{"compound": "sulfur occupying aluminum sites at a Σ7 (321)/[-111] symmetrical tilt boundary in RuAl with the CsCl structure", "system": "1.0 solute atoms per nm²", "method": "DFT (PBEsol)", "remark": "not checked against measurements", "segregation energy from the same sort of site in bulk RuAl (negative if bound) at the most stable site [eV]": -0.90}